Simulation summary

When the reaction SiH2(CH3)2* → SiH2CH3* + CH3* on W(110) is calculated with harmonic transition-state theory on RPBE//rev-vdW-DF2 (remark: it probably has a faster way to split), the log10 of the forward rate constant in s⁻¹ (200 °C) is 8.3, the log10 of the forward rate constant in s⁻¹ (300 °C) is 9.1, the log10 of the forward rate constant in s⁻¹ (400 °C) is 9.7, the log10 of the backward rate constant in s⁻¹ (300 °C, per site at unit coverages) is 4.3 and the log10 of the reaction probability per collision from the gas (300 °C) is 0.0. When a V_O–NH complex near the a-SiO2/a-InGaZnO4 interface (model 2) (1.3 Å into the amorphous InGaZnO4 from interface 2) is calculated with HISS (remark: one site in one model; a lower structure may be missing; the passivant doesn't stay bonded at the defect; includes a wider rearrangement of the stack; an unsure charge correction; not checked against measurements), the passivation reaction energy (negative if exothermic) exchanging atoms with N2 molecules and H2 molecules (Fermi level at mid-gap of amorphous InGaZnO4) is -2.47 eV and the passivation reaction energy (negative if exothermic) from NH3, releasing H2 (Fermi level at mid-gap of amorphous InGaZnO4) is -1.24 eV. We ran r²SCAN+rVV10 on a surface F atom (bonded to Hf, and to Al of the adsorbate; 2.2 Å below the adsorbate-free surface's top heavy atom) beside intact adsorbed AlCl3 on amorphous HfO2 with 6.7 F atoms/nm² (coverage 0.84 per nm²) (remark: one small patch, and a learned potential made the glass; the surface is metastable, as it has a lower form) and found that its bond length F-Hf is 2.24 Å and its bond length F-Al (to the adsorbate) is 1.74 Å. When a lattice Al atom given an initial recoil energy in hexagonal AlN (space group P63mc) (wurtzite structure, bonded to 4 N, 192-atom cell at 0 K, kicked along [-0.52 1 -0.48 0.13], 41° from pointing at a bonded neighbour, on a line that passes 0.4 Å from the Al atom 3.1 Å ahead, one trajectory after a recoil of 61.6 eV) is calculated with r²SCAN molecular dynamics, the kinetic energy of the struck atom (at 36.14 fs) is 0.54 eV, the kinetic energy of the struck atom (at 54.12 fs) is 0.38 eV, the kinetic energy of the struck atom (at 80.07 fs) is 0.23 eV, the kinetic energy of the struck atom (at 121.36 fs) is 0.20 eV, the kinetic energy of the struck atom (at 182.47 fs) is 0.41 eV and the kinetic energy of the struck atom (at 271.26 fs) is 0.23 eV. When an In atom (bonded to 5 O at 2.05 to 2.46 Å) in amorphous In-Ga mixed oxide with a molar In-to-Ga ratio of 3:1 (defect-free, quenched sample 6) is calculated with r2SCAN (remark: such values missed their lab check, which had only other elements; a learned potential made the glass; the sign means little, as η is near 1), the quadrupole coupling C_Q of ¹¹⁵In is -97 MHz and the field-gradient asymmetry η is 0.92. When an ordered monolayer of the carboxylic acid C12H24O2 (R-COOH → RCOO* + H*, R = undecyl, H* on a surface anion) on uncoated rutile-phase TiO2(110) is calculated with rev-vdW-DF2 (remark: this kind of calculation missed its lab check; sensitive to the slab's thickness; at one density or more, not every molecule is bonded to the surface; at one density or more, protons moved, so the layer isn't quite the equation's product), the packing density with the lowest energy per molecule (out of 2.61, 3.49 and 5.23) is 2.61 molecules/nm². We ran rev-vdW-DF2 on a cluster of 6 Pd atoms on the bare GaAs(110) surface (lowest form found, unreacted with the surface) (remark: the same calculation in r2SCAN+rVV10 missed its lab check; an atom lies within the surface; a larger cell may hold a lower, longer shape; rests on an intact structure that is metastable against reacting with the surface) and found that its binding energy per atom against isolated adatoms (positive if bound) is 0.03 eV, its energy per atom relative to the bulk metal is 0.41 eV, its binding energy per atom against free atoms (positive if bound) is 3.61 eV and its energy to split into adsorbed clusters of 3 and 3 atoms is 0.40 eV. When gaseous WCl5(NCO) (name: pentachloro(isocyanato)tungsten) is calculated with binary-encounter-Bethe (BEB) theory on G0W0 levels//ωB97X-D3(BJ) (remark: not checked against measurements), the peak total electron-impact ionization cross section is 26.3 Å² and the electron energy at the peak of the ionization cross section is 72 eV. When vacancy-compensated Ba-doped Pca2₁ Hf0.5Zr0.5O2, Ba on 6.25% of cation sites and vacancies on 3.12% of O sites ((001) film at 0% biaxial strain, one quasi-random Hf15Zr15Ba2O62 cell) is calculated with r²SCAN+rVV10, the mean Bader charge of Ba is 1.53 e, the mean Bader charge of Hf is 2.72 e, the mean Bader charge of Zr is 2.68 e and the mean Bader charge of O is -1.35 e. We ran HISS on an O vacancy near the interface of amorphous Al2O3 on monolayer WSe2 (1.7 Å into the amorphous Al2O3 from interface 1) (remark: one site in one model; a lower structure may be missing; the same calculation in HSE06 missed its lab check) and found that its transition level above valence band of monolayer WSe2 (+2/0) is 0.23 eV. When an O atom (bonded to 1 In and 3 Zn; 2.69 Å from the defect) at interstitial H (charge -1; as H on metal; nearest metals In at 1.9 Å, In at 2.1 Å, Zn at 2.7 Å, Zn at 2.9 Å and In at 3.1 Å) in amorphous indium gallium zinc oxide with an atomic ratio of In:Ga:Zn = 5:1:6 is calculated with r2SCAN (remark: not checked against measurements; a learned potential made the glass; usually not the lowest form at this charge; without the cell's charged background, about 0.2 eV higher per unit of positive charge; with the core hole its sign may differ), the initial-state O 1s binding-energy shift (relative to its element's mean in the defect-free film) is 0.08 eV and the initial-state O 1s binding-energy shift (relative to the same atom without the defect) is -0.14 eV. When La-doped polar orthorhombic HfO2 (Pca2₁) with La on 6.25% of cation sites, compensating vacancies on 1.56% of O sites, and the dopants filling adjacent cation planes normal to b in turn (stress-free, Hf30La2O63 cell) is calculated with HSE06 (remark: not checked against measurements), the Hill bulk modulus is 195 GPa and the Hill shear modulus is 104 GPa.